Calculated properties

zinc-blende InAs (space group F-43m), neutral As vacancy, 32-atom cell by LDA => avg. 1NN radial relaxation around the defect (+ outward, − inward) -0.329 Å, maximum change in position of a host atom 0.329 Å
ZnMgO2 (space group Pmmm) by GGA-PBEsol => a-axis length 3.005 Å, b lattice parameter 4.240 Å, cell length c 8.993 Å
Zn6S5Se (space group P3m1), P substituting for S (site 5 of 5), 1 in 20 by r²SCAN => a-axis length 3.831 Å, cell length c 18.98 Å, mean dopant-site bond length (CN = 4) 2.318 Å, lattice volume change on a per-atom basis 0.044 %
SnGeSeTe (space group R3m), (11-20) surface, d_slab = 8.4 Å by GGA-PBEsol => CBM depth below vacuum 4.11 eV
SnTiS4 (space group C2/m), atomically thin sheet, 1L by PBE+D3(BJ) => ΔEf -0.82 eV atom⁻¹
Ta2Nb2C3 (space group R3m), neutral C vacancy (next to 6 Ta), 28-atom cell by GGA-PBEsol => average DOS within approximately ±0.4 eV of the Fermi level 0.423 states/eV per atom
α-gallium(III) oxide, Gd-for-Ga substitution (Gd_Ga), 1/16 substitution by GGA-PBEsol => a-axis length 5.069 Å, cell length c 13.52 Å, mean dopant-site bond length (CN = 6) 2.252 Å, lattice volume change on a per-atom basis 3.012 %
Ti2HfN2O (space group I4mm) by GGA-PBEsol => a-axis length 3.069 Å, cell length c 12.99 Å, ρ_calc 8.642 g cm⁻³, mean nearest-neighbor separation 2.094 Å, minimum interatomic distance 1.995 Å
IrMo (space group P-6m2), (11-20) surface, d_slab = 8.3 Å by MACE-MPA-0 (machine-learned potential) => surface energy 3.00 J/m^2
Au (space group Im-3m), (001) surface, 5.0 Å film by GGA-PBE => average DOS within approximately ±0.2 eV of the Fermi level 0.275 states/eV per atom
LaAsO3 (space group P21/m) by GGA-PBEsol => calculated band gap Eg 2.59 eV
ZnMgTe2 (space group P3m1), (11-20) surface, d_slab = 11.2 Å by PET-MAD-S 1.6 (machine-learned potential) => surface energy 0.31 J/m^2
hafnia (HfO2), neutral O vacancy defect (Vac_O) in a sheet, 36 atoms per supercell by HSE => calculated largest gap near EF 3.780 eV, calculated energy separation between the highest filled and lowest empty states 2.265 eV
Ga3InSe4 (space group Cm), atomically thin sheet, 2-layer stack by PBE+D3(BJ) (remark: doubtful) => ionization potential 5.58 eV
HfTi2N3 (space group P-3m1) by r²SCAN => a-axis length 3.083 Å, cell length c 7.469 Å
Al3GaN3P (space group P3m1), (11-20) surface, d_slab = 6.6 Å by GGA-PBE => calculated band gap Eg 1.18 eV